Calculated properties

a stack of monoclinic ZrO2(001) on amorphous SiO2, interface 1
functional: r²SCAN
remark: one small model of the interface; the same calculation in HSE06 missed its lab check
valence band offset (VBM of monoclinic ZrO2 less that of amorphous SiO2): 0.39 eV
conduction band offset (CBM of amorphous SiO2 less that of monoclinic ZrO2): 1.82 eV

monolayer BN on a polar monolayer of CuBiP2Se6, √7×√7 on 1×1 cells, rotated by 19°, the polar layer strained to fit, the polar layer's dipole towards BN, which lies on its side with the Cu
functional: r²SCAN+rVV10
remark: not checked against measurements
valence band discontinuity (E_v of BN minus E_v of the polar layer): -0.470 eV
valence band maximum of BN relative to the vacuum level below the polar layer: -6.505 eV

a stack of HfO2 on GaAs(110), interface 1, the upper (110) face of GaAs against HfO2
functional: r²SCAN
remark: one small model of the interface; the same calculation in HSE06 missed its lab check
valence-band offset between GaAs and amorphous HfO2, positive when the GaAs VBM is higher: 2.95 eV
conduction band offset, E_C(a-HfO2) − E_C(GaAs): 0.64 eV

van der Waals heterostructure of monolayer SnSe2 on polar monolayer Ga2Se3 (α-In2Se3 structure), 1×1 SnSe2 on the tetrahedral side of a 1×1 polar layer strained to match, P toward SnSe2
functional: optB86b-vdW
remark: not checked against measurements; rough, as the gap is nearly or fully closed
valence band discontinuity (E_v of SnSe2 minus E_v of the polar layer): -0.714 eV
valence band maximum of SnSe2 relative to the vacuum level below the polar layer: -6.915 eV
CBM offset ΔE_CBM of SnSe2 referenced to the polar layer: -1.178 eV
conduction band minimum of SnSe2 relative to the vacuum level below the polar layer: -6.191 eV

van der Waals heterostructure of monolayer WSe2 on polar monolayer In2S3 (α-In2Se3 structure), WSe2 (2×2) rotated 30° on the four-coordinate face of the polar monolayer (√3×√3), the latter strained to match and polarized toward the interface
functional: rev-vdW-DF2
remark: not checked against measurements
valence band discontinuity (E_v of WSe2 minus E_v of the polar layer): 0.261 eV
valence band maximum of WSe2 relative to the vacuum level below the polar layer: -6.820 eV

a stack of orthorhombic Hf0.5Zr0.5O2(100) on amorphous Al2O3, interface 2
functional: HSE06
remark: one small model of the interface; this method missed its lab check
valence band offset (VBM of orthorhombic Hf0.5Zr0.5O2 less that of amorphous Al2O3): -0.47 eV
conduction band offset (CBM of amorphous Al2O3 less that of orthorhombic Hf0.5Zr0.5O2): 0.35 eV

van der Waals heterostructure of monolayer BN on polar monolayer In2Te3 (α-In2Se3 structure), √3×√3 on 1×1 cells, rotated by 30°, the polar layer strained to fit, the polar layer's dipole away from BN, which lies on its sixfold side
functional: optB86b-vdW
remark: not checked against measurements
valence band discontinuity (E_v of BN minus E_v of the polar layer): -0.651 eV
valence band maximum of BN relative to the vacuum level below the polar layer: -5.422 eV

1L-WS2 on polar 1L-CuInP2S6, cells: 2×2 on 1×1, strained to fit: polar layer, polar-layer dipole: away from WS2, contact side: Cu-free
functional: optB86b-vdW
remark: not checked against measurements
valence band discontinuity (E_v of WS2 minus E_v of the polar layer): 0.628 eV
valence band maximum of WS2 relative to the vacuum level below the polar layer: -5.476 eV
CBM offset ΔE_CBM of WS2 referenced to the polar layer: 1.234 eV
conduction band minimum of WS2 relative to the vacuum level below the polar layer: -3.581 eV

stack of SiO2 on Si(110) (model 2), heterointerface 2
functional: HSE06
remark: one small model of the interface; this method missed its lab check
valence band offset of silicon with amorphous SiO2, as VBM of silicon minus VBM of the amorphous SiO2: 3.70 eV
conduction band offset, E_C(a-SiO2) − E_C(Si): 2.64 eV

monolayer BN on a polar monolayer of α-In2Se3-type Al2Se3, √7×√7 on √3×√3 cells, rotated by 11°, the polar layer strained to fit, the polar layer's dipole away from BN, which lies on its sixfold side
functional: HSE06 on r²SCAN+rVV10 geometries
remark: not checked against measurements
valence band discontinuity (E_v of BN minus E_v of the polar layer): 0.525 eV
valence band maximum of BN relative to the vacuum level below the polar layer: -4.837 eV

stack of Si3N4 on GaN(1-100), heterointerface 2
functional: r²SCAN
remark: one small model of the interface; the same calculation in HSE06 missed its lab check
valence-band offset between GaN and amorphous Si3N4, positive when the GaN VBM is higher: -1.07 eV
conduction band offset, E_C(a-Si3N4) − E_C(GaN): 2.26 eV

monolayer H-MoTe2 on a polar monolayer of α-In2Se3-type Ga2S3, 1×1 on 1×1 cells, the polar layer strained to fit, the polar layer's dipole away from H-MoTe2, which lies on its sixfold side
functional: optB86b-vdW
remark: not checked against measurements
valence band offset (H-MoTe2's edge minus the polar layer's): 1.477 eV
valence band edge of H-MoTe2 relative to the vacuum below the polar layer: -3.823 eV
conduction band offset (H-MoTe2's edge minus the polar layer's): 0.909 eV
conduction band edge of H-MoTe2 relative to the vacuum below the polar layer: -2.647 eV

stack of h-BN on monolayer WSe2, heterointerface 1
functional: HSE06+D3(BJ)
remark: this method missed its lab check
valence band offset (VBM of monolayer WSe2 less that of h-BN): 1.53 eV
conduction band offset (CBM of h-BN less that of monolayer WSe2): 2.25 eV

a stack of Si2N2O on Si(001), interface 1
functional: TASK
remark: one small model of the interface; the same calculation in HSE06 missed its lab check
valence band offset of silicon with amorphous Si2N2O, as VBM of silicon minus VBM of the amorphous Si2N2O: 1.39 eV
conduction band offset, E_C(a-Si2N2O) − E_C(Si): 2.90 eV

pseudomorphic AlAs on GaAs(001), heterointerface 1
functional: r²SCAN
remark: the same calculation in HSE06 missed its lab check
valence band offset (VBM of GaAs less that of AlAs): 0.51 eV

stack of SiO2 on diamond(111), heterointerface 2
functional: HISS
remark: one small model of the interface; the same calculation in HSE06 missed its lab check
valence band offset (VBM of diamond less that of amorphous SiO2): 3.70 eV
conduction band offset (CBM of amorphous SiO2 less that of diamond): -1.17 eV